First-principles data

- Y6AlGaSe4 (C2/m), +1% biaxial strain in the (001) plane: DFT-r2SCAN N(E) within ~0.4 eV of E_F 0.243 states/eV per atom, elastic strain energy 1.803 meV per atom, avg. in-plane stress (+ = tension) 1.122 GPa
- W3ZrTi2N6 (P4/mmm), on the lattice of Hf3ZrTi2N6: r2SCAN+SOC N(E) within ~0.4 eV of E_F 0.561 states/eV per atom
- Si5C (P-6m2), -3% uniaxial strain along [1-100]: DFT-HSE06 N(E) within ~0.4 eV of E_F 0.071 states/eV per atom, elastic strain energy 8.686 meV per atom, uniaxial stress σ (positive in tension) -5.266 GPa
- NbS2 (Cm): rVV10 N(E) within ~0.4 eV of E_F 0.734 states/eV per atom, maximum zone-centre phonon frequency ω_max of the modelled cell 371.2 cm^-1